## amorphous InGaZnO4 with a low mass density of 5.24 g cm⁻³, O vacancy holding one H (charge 0; as H on metal; the missing O was bonded to 1 In and 2 Zn; nearest metals Zn at 1.8 Å, In at 1.9 Å, Zn at 2.1 Å, Zn at 2.5 Å and Zn at 3.2 Å)
r2SCAN results
remark: not checked against measurements; a learned potential made the glass; this form is never the stable one in HSE06
rms EPR linewidth ΔB_rms (whole pattern, In, Ga and H hyperfine structure): 97.8 mT
standard deviation of the complete electron paramagnetic resonance line shape from hyperfine coupling to all indium, gallium and hydrogen nuclei but the single largest contributor: 11.9 mT
spin participation ratio (as a fraction of a cell of about 170 atoms): 0.056

## a-GaZnO (Ga:Zn = 1:5), O vacancy (charge +1; the missing O was bonded to 1 Ga and 3 Zn; nearest metals Ga at 1.7 Å, Zn at 1.9 Å, Zn at 2.2 Å, Zn at 2.7 Å and Zn at 3.3 Å)
HSE06 on r2SCAN geometries results
remark: not checked against measurements; a learned potential made the glass; the structure isn't a minimum in HSE06; this form is never the stable one in HSE06
rms EPR linewidth ΔB_rms (whole pattern, In, Ga and H hyperfine structure): 20.3 mT
standard deviation of the complete electron paramagnetic resonance line shape from hyperfine coupling to all indium, gallium and hydrogen nuclei but the single largest contributor: 0.2 mT
spin participation ratio (as a fraction of a cell of about 150 atoms): 0.064

## amorphous In-Ga-Zn oxide (In:Ga:Zn = 1:1:2), O vacancy (charge +1; the missing O was bonded to 1 In, 1 Ga and 2 Zn; nearest metals Zn at 1.8 Å, Ga at 1.9 Å, In at 2.2 Å, Zn at 2.4 Å and In at 3.4 Å)
LAK on r2SCAN geometries results
remark: not checked against measurements; a learned potential made the glass; it may ionize in a larger cell; this form is never the stable one in HSE06
rms EPR linewidth ΔB_rms (whole pattern, In, Ga and H hyperfine structure): 41.5 mT
standard deviation of the complete electron paramagnetic resonance line shape from hyperfine coupling to all indium, gallium and hydrogen nuclei but the single largest contributor: 14.8 mT
spin participation ratio (as a fraction of a cell of about 160 atoms): 0.065

## a-GaZnO (Ga:Zn = 1:1), O vacancy (charge +1; the missing O was bonded to 1 Ga and 3 Zn; nearest metals Ga at 1.9 Å, Zn at 2.5 Å, Zn at 2.6 Å, Zn at 2.7 Å and Ga at 3.6 Å)
LAK on r2SCAN geometries results
remark: not checked against measurements; a learned potential made the glass; this form is never the stable one in HSE06
rms EPR linewidth ΔB_rms (whole pattern, In, Ga and H hyperfine structure): 133.3 mT
standard deviation of the complete electron paramagnetic resonance line shape from hyperfine coupling to all indium, gallium and hydrogen nuclei but the single largest contributor: 2.9 mT
spin participation ratio (as a fraction of a cell of about 160 atoms): 0.026